{"compound": "Ta2VO6", "space_group": "C2/m", "method": "Hartree-Fock", "largest on-site spin moment [Bohr magnetons]": 2.781}
{"compound": "Ca2MnSnSe4", "space_group": "P2/m", "system": "neutral Ca vacancy (site 2 of 2), 32-atom cell", "method": "DFT (LDA)", "largest on-site spin moment [Bohr magnetons]": 4.255}
{"compound": "MoO3-II", "space_group": "P21/m", "system": "Bi substituting for Mo, 25% Bi", "method": "r2SCAN+rVV10", "remark": "doubtful: differences from other cells or methods may come from unequal k-meshes, smearings or other settings", "largest on-site spin moment [Bohr magnetons]": 0.880}
{"compound": "hexagonal TlK", "space_group": "#194", "system": "Tl-site Au (site 1 of 2), 1 in 16", "method": "r2SCAN+rVV10", "largest on-site spin moment [Bohr magnetons]": 0.126}
{"compound": "CoCrO4", "space_group": "C2/c", "method": "r2SCAN+rVV10", "largest on-site spin moment [Bohr magnetons]": 2.579}
{"compound": "monoclinic Bi2FeF8 (010) surface", "space_group": "#12", "system": "3.7 Å film", "method": "r2SCAN+rVV10", "largest on-site spin moment [Bohr magnetons]": 3.511}
{"compound": "triclinic VP2O7", "space_group": "#1", "method": "DFT (r2SCAN)", "largest on-site spin moment [Bohr magnetons]": 0.784}
{"compound": "rhombohedral PbCr2Tl2O8", "space_group": "#166", "system": "neutral Cr-on-Tl antisite defect, 26-atom cell", "method": "DFT (r2SCAN)", "remark": "doubtful", "largest on-site spin moment [Bohr magnetons]": 2.310}
{"compound": "cubic MnY2Se4", "space_group": "#227", "method": "TASK", "largest on-site spin moment [Bohr magnetons]": 4.564}
{"compound": "triclinic SnV3O8", "space_group": "#1", "method": "SOGGA", "largest on-site spin moment [Bohr magnetons]": 1.147}
{"compound": "tolbachite (CuCl2)", "space_group": "C2/m", "system": "sheet, 2 layers", "method": "DFT (LDA)", "largest on-site spin moment [Bohr magnetons]": 0.459}
{"compound": "monoclinic VMg2Br6", "space_group": "#12", "method": "rev-vdW-DF2", "largest on-site spin moment [Bohr magnetons]": 2.616}